Computed values

Task: estimate the DFT-PBE result for HgBe2S3 (P63mc).
Answer: calculated smallest direct gap 1.051 eV

Q: What does r²SCAN+rVV10 give for FeCo₂Ni (R-3m)?
A: The net spin moment is 1.78 Bohr magnetons per atom.

Q: What does DFT (r2SCAN) give for germanium(II) sulfide (P6₃mc)?
A: The density is 3.440 g/cm³, the average distance from each atom to its closest neighbor is 2.419 Å, the unit-cell edge length a is 4.587 Å, the unit-cell parameter c is 5.546 Å and the closest interatomic contact involving germanium is 2.419 Å.
Measurements on GeS (amorphous) find a density of 3.31 g/cm³.

Task: estimate the PET-OMat-S (machine-learned potential) result for K₂AgCoF₆ (Fm-3m) ((001) plane strained biaxially by +1%).
Answer: E_strain 0.882 meV atom⁻¹ and average in-plane stress (tensile positive) 0.890 GPa

Q: What does MACE-MPA-0 (machine-learned potential) give for RbO₄I (F-43m)?
A: The Hill-averaged shear modulus G_H is 4.17 GPa, the Hill-averaged Young's modulus is 11.17 GPa, the second-order elastic constant C11 is 13.85 GPa, the second-order elastic constant C12 is 10.33 GPa and the second-order elastic constant C44 is 7.34 GPa.

Q: What does PET-OMAD-S (machine-learned potential) give for Li6F5Br (P2/m) (at 2 GPa)?
A: The volume is 10.3 Å³/atom.

Task: estimate the WC result for Mn₂Te₃ (R-3c) ((0001) plane strained biaxially by +1.6%).
Answer: calculated energy gap 0.00 eV

Q: What does DFT-PBE give for ordered Hf₀.₅Zr₀.₅O₂ (P-3m1) ([1-100], [11-20] shear strain component = +2.25%)?
A: The calculated energy gap is 4.03 eV.

Q: What does HSE06+D3(BJ) give for MgZnNI (R3m) (pressurized to 16 GPa)?
A: The calculated energy gap is 0.96 eV.

Task: estimate the DFT-PBEsol result for Rb2PtI6 (Fm-3m) (remark: without LO-TO splitting).
Answer: highest-frequency Γ mode without LO–TO splitting 184 cm^-1

Task: estimate the DFT-PBE result for ordered Hg₀.₅Zn₀.₅Se₀.₅Te₀.₅ (Amm2).
Answer: density of states within about 0.2 eV of the Fermi energy 0.207 states/eV per atom and Fermi velocity averaged over the Fermi surface 8.003 10⁵ m/s

Task: estimate the SevenNet-0 (machine-learned potential) result for AgCuPdSn (Pm) ((100) plane strained biaxially by -2.4%).
Answer: E_strain 5.823 meV atom⁻¹ and average in-plane stress (tensile positive) -2.263 GPa

Task: estimate the rSCAN result for In3GaNSb3 (Amm2).
Answer: density of states within about 0.2 eV of the Fermi energy 0.207 states/eV per atom

Task: estimate the PBE0@PBE result for Ba2LaTaO6 (R-3).
Answer: calculated energy gap 6.15 eV

Task: estimate the SevenNet-0 (machine-learned potential) result for Ag₂KVF₆ (Fm-3m).
Answer: volume 16.6 Å³/atom

Q: What does PET-OMAD-S (machine-learned potential) give for ordered Cd₀.₅Zn₀.₅Se (P3m1)?
A: The Hill-averaged shear modulus G_H is 19.37 GPa, the Hill-averaged Young's modulus is 52.05 GPa, the second-order elastic constant C11 is 79.22 GPa, the second-order elastic constant C12 is 43.24 GPa, the second-order elastic constant C13 is 38.31 GPa and the second-order elastic constant C33 is 102.8 GPa.

Task: estimate the DFT-PBE result for YMnBi₂ (I4/mmm).
Answer: net spin moment 0.98 Bohr magnetons per atom

Q: What does CHGNet 0.3.0 (machine-learned potential) give for HgAg₃ (Pm-3m) (remark: without LO-TO splitting)?
A: The highest-frequency Γ mode without LO–TO splitting is 84 cm^-1.

Task: estimate the optB88-vdW result for In3GaTe4 (I422) (-2.4% uniaxial strain along [001]) (remark: doubtful: the gap is so narrow that the bands may be crossed or inverted).
Answer: calculated smallest direct gap 0.185 eV

Q: What does SevenNet-0 (machine-learned potential) give for WCo (P-6m2) (constrained to the WRu lattice) (remark: without LO-TO splitting)?
A: The highest-frequency Γ mode without LO–TO splitting is 85 cm^-1.

Q: What does MACE-MPA-0 (machine-learned potential) give for Mg₂CrMoO₈ (I-4m2)?
A: The volume is 12.5 Å³/atom.

Q: What does DFT-PBE give for Mg₂Ag₃In₃ (P-6m2) ((0001) plane strained biaxially by -1.2%)?
A: The density of states within about 0.2 eV of the Fermi energy is 0.294 states/eV per atom, the E_strain is 1.650 meV atom⁻¹ and the average in-plane stress (tensile positive) is -0.911 GPa.

Task: estimate the PBE+D3(BJ) result for TiSSe (P3m1).
Answer: second-order elastic constant C13 14.57 GPa, second-order elastic constant C33 51.50 GPa and second-order elastic constant C44 19.68 GPa

Q: What does MACE-MPA-0 (machine-learned potential) give for KLuSn₂O₆ (P4/mmm)?
A: The E_form is -2.13 eV per atom.

Task: estimate the DFT-PBE result for VTaC₂ (R-3m) ((10-10) plane strained biaxially by +3%).
Answer: unit-cell parameter c 15.34 Å, density 9.981 g/cm³, average distance from each atom to its closest neighbor 2.155 Å, shortest Ta–X distance (X in the first shell) 2.208 Å, maximum first-shell Ta–neighbour separation r_max 2.242 Å and lattice strain perpendicular to the (10-10) planes -1.644 %

Task: estimate the DFT (LDA) result for chromic anhydride (Ama2) ((010) plane strained biaxially by +1.6%) (remark: doubtful).
Answer: electron effective mass 5.44 m0

Q: What does r²SCAN+D3(BJ) give for CuAlTi2O6 (R3) (remark: doubtful)?
A: The average ε_∞ is 8.243 and the long-wavelength refractive index n_∞ averaged over polarisation directions is 2.871.

Task: estimate the DFT-PBE result for a sheet of BiSbSe3 (+2.4% biaxial strain in its plane).
Answer: electron affinity 5.40 eV

Task: estimate the DFT-PBEsol result for Sr₂PdTeO₆ (I4/m).
Answer: volume 13.3 Å³/atom

Task: estimate the DFT-PBEsol result for Sb2GaP3 (Imm2).
Answer: compression modulus 28 GPa

Q: What does PW91 give for ordered Ta₀.₂₅Nb₀.₇₅ (Fm-3m) (+2% biaxial strain in (001), no Poisson relaxation)?
A: The calculated energy gap is 0.00 eV.

Task: estimate the DFT-PBE result for Pt4SiGe3 (Pm).
Answer: average of the 10 shortest interatomic distances from the Pt site 2.758 Å